First-principles data

Task: estimate the DFT-LDA result for the (001) surface of CrRh2Te4 in C2/m (11.8 Å film) (remark: doubtful: it includes the strain energy of another functional's geometry).
Answer: E_surf 1.20 J m⁻²

Q: What does r2SCAN meta-GGA give for iodine on the sulfur site (I_S) (site 4 of 6) in a sheet of Sb₃AsS₆ (1 in every 18 substituted) (remark: doubtful: it relaxed to a cell whose proportions differ from the given one's by over 8%)?
A: The workfunction is 4.52 eV.

Q: What does HSE06 hybrid DFT give for Rb substituting for K in KCuC2 in P42/mmc (1 in 8)?
A: The theoretical maximum gap around the Fermi energy is 3.134 eV and the theoretical energy gap between occupied and unoccupied states is 3.134 eV.

Q: What does PET-OMAD-S (machine-learned potential) give for the (10-10) surface of MgYZn in P-62m (6.4 Å film)?
A: The E_surf is 1.15 J m⁻².

Task: estimate the r2SCAN meta-GGA result for cadmium on the zinc site (Cd_Zn) in TiZnIn₂ in P4/mmm (1 in every 8 substituted).
Answer: length of lattice vector a 4.258 Å, lattice parameter c 4.139 Å, average distance from the impurity site to the 12 nearest atoms 3.021 Å and atomic volume change ΔΩ/Ω_0 1.147 %

Task: estimate the DFT (PBEsol) result for cadmium on the silicon site (Cd_Si) in C40 chromium disilicide (doped with 4.17% cadmium).
Answer: total magnetic moment per cell 0.074 μ_B and maximum local spin moment 0.025 μ_B

Q: What does r2SCAN meta-GGA give for CaTaGe in P4/nmm?
A: The density of states N(E) averaged over approximately E_F ± 0.4 eV is 0.556 states/eV per atom.

Task: estimate the MACE-MPA-0 (machine-learned potential) result for IrCoGeO₆ in P3̄1m.
Answer: arithmetic mean of the Voigt and Reuss shear moduli 22.21 GPa, aggregate Young's modulus Y (VRH) 62.56 GPa, C11 163.4 GPa, C12 93.59 GPa, C13 81.22 GPa and C33 184.8 GPa

Q: What does r2SCAN meta-GGA give for the (110) surface of Ag₅Ga₄ in I4/mmm (film thickness 7.0 Å)?
A: The workfunction is 4.43 eV.

Q: What does HISS give for the (010) surface of dicopper tin trisulfide in Fdd2 (film thickness 17.1 Å) (remark: doubtful: it includes the strain energy of another functional's geometry)?
A: The E_surf is 0.50 J m⁻².

Q: What does BLYP+D3(BJ) give for ordered Al₀.₇₅Ga₀.₂₅N in I4̄2m?
A: The average volume per atom is 10.8 Å^3/atom.

Task: estimate the HISS result for a slab cut parallel to the (101̄0) plane of Hf₆Sb₂As (thickness ≈ 13 Å, indices referred to the ordered cell, Ti substituted for the outermost Hf).
Answer: theoretical electronic band gap 0.00 eV

Q: What does rev-vdW-DF2 give for the (001) surface of InSn in Pmmn (film thickness 20.1 Å) (remark: doubtful)?
A: The workfunction is 4.22 eV.

Q: What does r2SCAN+rVV10 give for the (001) surface of potassium tetrachloroferrate(III) in P2₁/c (film thickness 14.6 Å)?
A: The maximum local spin moment is 3.902 μ_B.

Task: estimate the r2SCAN+rVV10 result for arsenic on the iron site (As_Fe) in iron distannide in Fmmm (1 in every 12 substituted).
Answer: density of states N(E) averaged over approximately E_F ± 0.4 eV 0.486 states/eV per atom, spin polarization near the Fermi level -0.07 %, total magnetic moment per cell 2.524 μ_B and maximum local spin moment 2.716 μ_B

Q: What does SG4 give for cadmium on the magnesium site (Cd_Mg) (site 1 of 2) in Mg₃Pt₁₂Ge in P4/mmm (1 in every 6 substituted) (remark: doubtful: it includes the strain energy of another functional's geometry)?
A: The ΔE_sub is 1.63 eV.

Task: estimate the MACE-MPA-0+D3(BJ) (machine-learned potential) result for Hf₃Zr₂S₂Se₈ in Cm.
Answer: arithmetic mean of the Voigt and Reuss shear moduli 26.24 GPa, aggregate Young's modulus Y (VRH) 63.07 GPa and Poisson's ratio (Hill) 0.202

Task: estimate the DFT (PBEsol) result for CoPt₃Cu₃ in R3m.
Answer: formation energy from the elements 0.06 eV atom⁻¹

Task: estimate the PBEsol+D3(BJ) result for magnesium on a lattice site (Mg_S) (site 1 of 2) in sulfur in P3₂ (1 in every 27 substituted).
Answer: theoretical maximum gap around the Fermi energy 1.611 eV and theoretical energy gap between occupied and unoccupied states 1.611 eV
When undoped S (Fddd) is measured, the band gap is 2.65 eV (direct).

Q: What does HSE06 hybrid DFT give for the (110) surface of TaPt in Pmma (film thickness 8.7 Å)?
A: The workfunction is 4.45 eV.

Task: estimate the MVS result for ordered Sc₀.₈₇₅Ga₀.₁₂₅N in C2/m.
Answer: theoretical maximum gap around the Fermi energy 0.680 eV and theoretical energy gap between occupied and unoccupied states 0.680 eV

Q: What does WC give for a slab cut parallel to the (100) plane of Pb₄CdTe₅ (~8 Å thick ({322} of the parent cubic lattice))?
A: The theoretical minimum direct band gap is 0.516 eV.

Task: estimate the DFT (PBEsol) result for iron on the cobalt site (Fe_Co) (site 1 of 3) in Ir₃Co₄Ag in P2/m (1 in every 16 substituted).
Answer: ΔE_sub -0.21 eV

Q: What does vdW-DF give for Mg substituting for Ti (site 1 of 3) in NbTi5C6 in P-3m1 (1 in 20) (remark: doubtful: it includes the strain energy of another functional's geometry)?
A: The ΔE_sub is 3.95 eV.

Task: estimate the r2SCAN+rVV10+SOC result for Y2Sc2CSb2 in I4/mmm.
Answer: formation energy from the elements -1.15 eV atom⁻¹

Task: estimate the PET-MAD-S 1.6+D3(BJ) (machine-learned potential) result for ordered GaSe₀.₅S₀.₅ in Cm.
Answer: average volume per atom 22.9 Å^3/atom

Q: What does r2SCAN meta-GGA give for the (110) surface of BaCrO4 in I41/amd (5.6 Å film)?
A: The ionisation energy is 7.02 eV.

Q: What does DFT (PBEsol) give for a neutral S interstitial in HgSnS in P-1 (36-atom cell)?
A: The maximum host-atom displacement is 2.222 Å.

Task: estimate the DFT (PBEsol) result for the (110) surface of HfZr₃CN₃ in P4mm (film thickness 11.4 Å).
Answer: workfunction 2.58 eV

Task: estimate the MACE-MPA-0 (machine-learned potential) result for CaSbO4 in P-1.
Answer: arithmetic mean of the Voigt and Reuss shear moduli 35.94 GPa, aggregate Young's modulus Y (VRH) 95.22 GPa, Poisson's ratio (Hill) 0.325, polycrystalline P-wave velocity 5.718 km s⁻¹, speed of sound (shear waves, polycrystal) 2.913 km s⁻¹ and θ_D from the mean sound velocity 396.2 K

Q: What does r2SCAN meta-GGA give for the (110) surface of TaMo10 in C2/m (4.1 Å film)?
A: The workfunction is 4.04 eV.

Q: What does HSE06 hybrid DFT give for bismuth on the phosphorus site (Bi_P) in zinc-blende boron phosphide in F4̄3m (1 in every 27 substituted) (remark: doubtful: it includes the strain energy of another functional's geometry)?
A: The ΔE_sub is 4.25 eV.